Simulation summary

| Compound | Symmetry | Method | Result |
|---|---|---|---|
| Ba2CaCl6 | P-62m | r²SCAN | high-frequency dielectric constant 3.22 |
| Be2LiF5 | C2221, No. 20 | r²SCAN | high-frequency dielectric constant 1.77 |
| BaSbAsO6 | P312, No. 149 | r²SCAN | high-frequency dielectric constant 3.29; min ω_opt(Γ) 94 1/cm; maximum zone-center phonon frequency with LO-TO splitting 718 1/cm |
| CdBiO2I | Cmc21, No. 36 | r²SCAN | high-frequency dielectric constant 5.03 |
| ZnC4O4 | I-4, No. 82 | r²SCAN | high-frequency dielectric constant 3.51 |
| TiS2C2N2Cl2 | P-1, No. 2 | r²SCAN | high-frequency dielectric constant 5.46 |
| Ca3Se2O6Cl2 | C2/m, No. 12 | r²SCAN | high-frequency dielectric constant 2.91; min ω_opt(Γ) 18 1/cm; maximum zone-center phonon frequency with LO-TO splitting 835 1/cm; lowest polar phonon frequency 104 1/cm; static birefringence 0.49 |
| Sc2Cs3Cl9 | R-3c, No. 167 | r²SCAN | high-frequency dielectric constant 2.95 |
| TaCuNa2S4 | I-42m, No. 121 | r²SCAN | high-frequency dielectric constant 5.90; wavenumber of the softest optical phonon 41 1/cm; maximum zone-center phonon frequency with LO-TO splitting 436 1/cm; Na vibrational wavenumber (in phase with its own images) 121 1/cm |
| PbSb2S4 | R-3m, No. 166 | r²SCAN | high-frequency dielectric constant 13.66; wavenumber of the softest optical phonon 30 1/cm; maximum zone-center phonon frequency with LO-TO splitting 270 1/cm |
| CsNi2Se3 | R-3m | r²SCAN | high-frequency dielectric constant 12.53 |
| BaHfB2O6 | R-3c, No. 167 | r²SCAN | high-frequency dielectric constant 3.19; min ω_opt(Γ) 49 1/cm; maximum zone-center phonon frequency with LO-TO splitting 1405 1/cm |
| YCaLiN2 | P3m1, No. 156 | r²SCAN | high-frequency dielectric constant 5.67 |
| PdLa2BaO5 | P4/mbm, No. 127 | r²SCAN | high-frequency dielectric constant 5.24; min ω_opt(Γ) 74 1/cm; maximum zone-center phonon frequency with LO-TO splitting 662 1/cm; mean polar phonon frequency 113 1/cm |
| CsZnSbS3O12 | P63, No. 173 | r²SCAN | high-frequency dielectric constant 2.73; min ω_opt(Γ) 28 1/cm; maximum zone-center phonon frequency with LO-TO splitting 1266 1/cm; mean polar phonon frequency 68 1/cm |
| MoK2O4 | C2/m, No. 12 | r²SCAN | high-frequency dielectric constant 2.60; wavenumber of the softest optical phonon 45 1/cm; maximum zone-center phonon frequency with LO-TO splitting 912 1/cm; K vibrational wavenumber (in phase with its own images) 131 1/cm |
| NaAlC2N4 | C2/m, No. 12 | r²SCAN | high-frequency dielectric constant 3.16 |
| LiO2 | C2/m | r²SCAN | high-frequency dielectric constant 3.47 |
| marcasite-type FeSe2 | Pnnm, No. 58 | r²SCAN | high-frequency dielectric constant 18.09; wavenumber of the softest optical phonon 153 1/cm; maximum zone-center phonon frequency with LO-TO splitting 353 1/cm; highest principal index of refraction 4.51; average transverse effective charge of iron -4.05 e |
| HfCs2S3 | Cmcm, No. 63 | r²SCAN | high-frequency dielectric constant 4.04 |
| CdCuNaS2 | P3m1, No. 156 | r²SCAN | high-frequency dielectric constant 6.09; min ω_opt(Γ) 45 1/cm; maximum zone-center phonon frequency with LO-TO splitting 288 1/cm; Cu vibrational wavenumber (in phase with its own images) 121 1/cm |
| Zr3Ca5F22 | P21212, No. 18 | r²SCAN | high-frequency dielectric constant 2.47; min ω_opt(Γ) 59 1/cm; maximum zone-center phonon frequency with LO-TO splitting 605 1/cm; mean polar phonon frequency 129 1/cm |
| RbYTe2O6 | Pnma, No. 62 | r²SCAN | high-frequency dielectric constant 3.32; min ω_opt(Γ) 33 1/cm; maximum zone-center phonon frequency with LO-TO splitting 821 1/cm |
| phase III Na2SO4 | - | r²SCAN | high-frequency dielectric constant 2.22; wavenumber of the softest optical phonon 28 1/cm; maximum zone-center phonon frequency with LO-TO splitting 1224 1/cm |
| InSbF6 | R-3, No. 148 | r²SCAN | high-frequency dielectric constant 2.70; min ω_opt(Γ) 87 1/cm; maximum zone-center phonon frequency with LO-TO splitting 539 1/cm; mean polar phonon frequency 165 1/cm |
| NaTe2O6 | C2/m, No. 12 | r²SCAN | high-frequency dielectric constant 5.14; wavenumber of the softest optical phonon 46 1/cm; maximum zone-center phonon frequency with LO-TO splitting 771 1/cm; Na vibrational wavenumber (in phase with its own images) 136 1/cm |
| Be2Al2S5 | C2 | r²SCAN | high-frequency dielectric constant 4.77; min ω_opt(Γ) 157 1/cm; maximum zone-center phonon frequency with LO-TO splitting 628 1/cm; mean polar phonon frequency 366 1/cm |
| Sr3As8P6 | P21/c, No. 14 | r²SCAN | high-frequency dielectric constant 9.36 |
| YPTe | Pnma | r²SCAN | high-frequency dielectric constant 14.74; min ω_opt(Γ) 33 1/cm; maximum zone-center phonon frequency with LO-TO splitting 398 1/cm |
| SnCaRb2F6 | R-3, No. 148 | r²SCAN | high-frequency dielectric constant 2.44; min ω_opt(Γ) -22 1/cm; maximum zone-center phonon frequency with LO-TO splitting 434 1/cm |
| Ca3Li2Ge2Te6 | R-3m, No. 166 | r²SCAN | high-frequency dielectric constant 9.37 |
| pyrochlore Ti2Nd2O7 | - | r²SCAN | high-frequency dielectric constant 5.54; min ω_opt(Γ) -67 1/cm; maximum zone-center phonon frequency with LO-TO splitting 739 1/cm |